| Crystal | Symmetry | System | Functional | Remark | Result |
|---|---|---|---|---|---|
| N2O* decomposition to N2* + O* over Mo(110) in the presence of coadsorbed ethylcyclopentadienyl (EtCp) at 2.3 nm⁻² | - | 1.75 nm² cell | harmonic transition-state theory on rev-vdW-DF2 | this method missed its lab check on clean surfaces' barriers; an adsorbed state may be short-lived; it may split as it lands | log10 of the forward rate constant in s⁻¹ (200 °C) 12.7; log10 of the forward rate constant in s⁻¹ (300 °C) 12.8; log10 of the forward rate constant in s⁻¹ (400 °C) 12.8 |
| iridium | No. 225 | randomly placed Ar atoms on Ir sites, 2.9 per 100 lattice sites | LDA on PBEsol geometries | - | density of states at the Fermi level 0.91 states/(eV atom) |
| amorphous indium gallium zinc oxide with an atomic ratio of In:Ga:Zn = 1:2:1 | - | 11 O atoms (those within 4 Å of the defect) at an O vacancy (charge +2; the missing O was bonded to 2 In and 1 Ga; nearest metals Ga at 2.4 Å, In at 2.4 Å, In at 2.4 Å, Zn at 3.0 Å and In at 3.6 Å) | r2SCAN | not checked against measurements; a learned potential made the glass; without the cell's charged background, about 0.2 eV higher per unit of positive charge | mean initial-state O 1s binding-energy shift (relative to the same atoms without the defect) 0.43 eV |
| a free-standing (111) film of 5 cation layers cut from polar orthorhombic (Pca21) HfO2 | - | polar axis c, 1×2 cell, with 1 × (O²⁻ added on the positive face and O²⁻ taken off on the negative face) per 90 Å² cell | one-shot HSE06 on r²SCAN+rVV10 orbitals and geometries | not checked against measurements; the k-mesh can miss a band edge | electron affinity (polarization's positive face) 2.38 eV; electron affinity (polarization's negative face) 1.97 eV |
| reaction [Sn(C2H3O2)(H2O)3]⁺(aq) ⇌ [Sn(C2H3O2)(OH)(H2O)2](aq) + H⁺(aq) | - | ligand, in any protonation state: acetate | r²SCAN-D4/SMD//B3LYP-D4 with 12 explicit outer waters | the same calculation in ωB97M-V/SMD missed its lab check; the method's mean absolute error on like measurements is 2.6 log units | pKa at 25 °C 1.7 |
| gas-phase oxidative addition Ir(C2H4)Cp + CH4 → IrH(C2H4)(CH3)Cp | - | - | transition-state theory with Eckart tunneling on PW6B95-D3(BJ)//ωB97X-D3(BJ) | the same calculation in ωB97M-V missed its lab check on rates; overstated, as the saddle lies below the reactants; may be far slower at low pressure | log10 of the rate constant in cm³ molecule⁻¹ s⁻¹ (100 °C, high-pressure limit) -11.2; log10 of the rate constant in cm³ molecule⁻¹ s⁻¹ (200 °C, high-pressure limit) -11.6; log10 of the rate constant in cm³ molecule⁻¹ s⁻¹ (300 °C, high-pressure limit) -11.8; log10 of the rate constant in cm³ molecule⁻¹ s⁻¹ (400 °C, high-pressure limit) -12.0 |
| ceria (CeO2) | Fm-3m | Pb on Ce's site | r²SCAN with HSE06 band edges | spin-orbit coupling matters here, and is left out; r2SCAN misplaces the host's 4f levels; the host's gap may be too narrow | transition level above valence band (0/-2) 2.09 eV; transition level below conduction band (0/-2) 1.54 eV |
| Rh transport along the (10-11)/[1-210] symmetric tilt grain boundary in hexagonal close-packed Ru | - | - | PBEsol | the same calculation in r2SCAN missed its lab check | activation energy including any defect formation (along [1-210]) 4.02 eV; activation energy including any defect formation (along [10-1-2]) 4.62 eV; activation energy in the easiest direction minus the bulk's -1.44 eV; activation energy in the easiest direction minus the bulk's, plus the segregation energy -1.47 eV |
| dissociation of adsorbed SiIN(CH3)2 into SiN(CH3)2* and I* on Si-terminated Mo5Si3(110) | - | - | rev-vdW-DF2 | this method missed its lab check | activation barrier from the adsorbed reactant 0.17 eV |
| partially F-substituted H–Si(111), one H per top Si atom before 5.2 H→F exchanges per nm² | - | one impact of a neutral 25 eV Ar atom, incident along the normal, aimed at a point 0.1 Å from the highest Si atom, on a line that passes 0.10 Å from H 1.5 Å above the top and 0.10 Å from Si at the top, slab at 0 K | r²SCAN molecular dynamics | one trajectory, not a mean | kinetic energy of the atoms that stay (at the run's end, after 371 fs) 1.70 eV; gain in potential energy (at the run's end, after 371 fs) 11.44 eV; energy carried off by the damping that stands for the surrounding solid (at the run's end, after 371 fs) 4.94 eV |
| cubic yttrium oxide | No. 206 | fluorine atom occupying an oxygen lattice site adjacent to a calcium atom occupying an yttrium lattice site (F_O–Ca_Y), charge -1, spin 1/2, on the Y site with 6 O at a mean 2.28 Å, about C1 symmetry, nucleus: Y with 6 O at 2.27 to 2.34 Å, 3.83 Å from the atom with the most spin | HSE06 | hardly checked against measurements for such a metal; the orbital term is left out, and may be large; the isotropic part lacks core polarization | principal ⁸⁹Y hyperfine value (smallest in size) -24.1 MHz; principal ⁸⁹Y hyperfine value (middle in size) -24.2 MHz; principal ⁸⁹Y hyperfine value (largest in size) -28.2 MHz |
| amorphous indium gallium zinc oxide with an atomic ratio of In:Ga:Zn = 2:3:1 | - | O atom (bonded to 3 Ga at 1.82 to 1.91 Å), defect-free, quenched sample 6 | LAK on r²SCAN geometries | such values missed their lab check; a learned potential made the glass | quadrupole coupling C_Q of ¹⁷O 4.67 MHz |
| trinickel silicide | No. 221 | dissolved Cu, rich limits set by the pure elements or spontaneous vacancies, ignoring other compounds | RPBE on r²SCAN geometries | the same calculation in r2SCAN missed its lab check; this route is in doubt | equilibrium activation energy of diffusion by Ni vacancies, from its most stable site (Ni-rich) 2.29 eV; equilibrium activation energy of diffusion by Ni vacancies, from its most stable site (Si-rich) 1.71 eV |
| a-In-Ga-O (cation ratio In:Ga = 1:2) | - | O atom (neighbours Ga at 1.88 Å (which has 3 O), Ga at 1.88 Å (4 O), Ga at 1.92 Å (4 O); 2.52 Å from the defect) at an O vacancy holding one H (charge -1; as H on metal; the missing O was bonded to 3 Ga; nearest metals Ga at 1.6 Å, Ga at 2.1 Å, Ga at 2.9 Å, In at 3.1 Å and In at 3.4 Å) | LAK ΔSCF on r²SCAN geometries | not checked against measurements; a learned potential made the glass; metals trap two of the electrons, and in HSE06 such forms are almost never as stable as charge +1; includes a lasting rearrangement of the glass; without the cell's charged background, about 0.2 eV higher per unit of positive charge | core-level O 1s binding-energy shift (relative to its element's mean in the defect-free film) 0.51 eV |
| hydroxylated α-Al2O3(1-102) (4.1 terminal OH/nm², 4.1 bridging OH/nm²) | - | surface Al atom (bonded to 5 O, and to S of the adsorbate; 1.5 Å below the adsorbate-free surface's top heavy atom) beside reacted EtSH (split into C2H5S (on Al) and H (on O)), coverage 0.82 per nm² | r²SCAN ΔSCF on r²SCAN+rVV10 geometries | its lab check passed, but had no case like this; its calibration, in a metal, may not carry over; other products may be lower | core-level Al 2p3/2 binding energy (from the vacuum level of the adsorbate-free surface, calibrated to one measured line) 78.97 eV |
| α-cristobalite SiO2(101) with 4.9 single silanols per nm² | - | O atom (in C3H9O4Si; bonded to O and Si) of the adsorbed product of the step O-SiHMe(OEt)* + O3 → O-SiH(OEt)(OOOMe)* (earlier: SiHMe(OEt)2 binds at O-H and loses OEt as EtOH), coverage 0.61 per nm² | r²SCAN ΔSCF on r²SCAN+rVV10 geometries | its lab check passed, but had no case like this; the product may have lower forms | initial-state part of the O 1s shift (relative to the substrate's own line) 0.98 eV |
| amorphous In-Ga-Zn oxide (In:Ga:Zn = 1:4:1) | - | Ga atom (bonded to 5 O at 1.81 to 2.17 Å), defect-free, quenched sample 4 | LAK on r²SCAN geometries | such values missed their lab check; a learned potential made the glass | quadrupole coupling C_Q of ⁷¹Ga 12.3 MHz |
| pre-reaction complex of the gas-phase ligand exchange TaH3I2 + BH3 → TaH4I + BH2I | - | singlet | ωB97X-D3(BJ) | - | H-B Mayer bond order (additional bond between the two reactants) 0.63; total Hirshfeld charge on the first reactant's atoms 0.03 e |
| amorphous TiSi2O6 | - | one NH3 molecule, at one cell's lowest site, centred 2.26 Å from the nearest atom of the undisturbed glass, closest contact H to O 1.79 Å | PBE0-D3(BJ) on r²SCAN+rVV10 geometries | not checked against measurements; a learned potential made the glass; bonds of the glass change | solution energy (from the free gas, negative if bound) -1.71 eV |
| gas-phase dissociative electron attachment e⁻ + PtHMe(cod) → PtH(cod) + CH3⁻ | - | cod: 1,5-cyclooctadiene | r²SCAN-D4//ωB97X-D3(BJ) | not checked against measurements | thermochemical threshold energy at 0 K 3.03 eV |
| regular La–O bond near the interface between amorphous SiO2 and amorphous La2O3 on top of it | - | 0.1 Å into the amorphous SiO2 from interface 1, total charge 0, reaction: La-O + H2O → La-OH + H-O | r²SCAN + transition-state theory with a kT/h prefactor | one path at one site in one model; the bonds that change differ from those named; an end point may not be fully relaxed; not checked against measurements | log10 of the zero-point-corrected forward rate per second (at 125 °C) -21.3; log10 of the zero-point-corrected forward rate per second (at 400 °C) -7.1; log10 of the zero-point-corrected reverse rate per second (at 125 °C) 11.0; log10 of the zero-point-corrected reverse rate per second (at 400 °C) 12.0 |
| gas-phase formation of TiH2(CH3)Cl and SiH3Cl from TiH(CH3)Cl2 and SiH4 via ligand exchange | - | - | PBE0-D3(BJ)//ωB97X-D3(BJ) | not checked against measurements; the saddle lies below the separated products | activation enthalpy at 298 K (from separated reactants, singlet path) 91.9 kJ/mol |
| zero-bias junction of w-AlN(0001) with Ti-terminated TiN(111) on both sides | - | 8 cation planes thick, rock-salt TiN strained to fit the film, abrupt single-domain model, with 1/3 N removed for each outermost cation at its top interface | r²SCAN+rVV10 | not checked against measurements; sensitive to spin | difference between the polarities in the two interfaces' mean electron barrier (polarized up minus down) 0.17 eV |
| tetragonal strontium titanate | - | nickel atom occupying a titanium lattice site (Ni_Ti), net spin 0 μB at charge 0 and 1 μB at charge -1 | DD-r²SCAN + one-dimensional multiphonon theory with HSE06 coupling | one charge is never the lowest (negative U); depends on the cell's size; may include a distortion of the host itself; from an extrapolated curve; other routes probably dominate; such values missed their lab check badly, and real capture can be far faster | direct multiphonon capture cross-section at 300 K (electron capture at charge 0) 6.5e-22 cm² |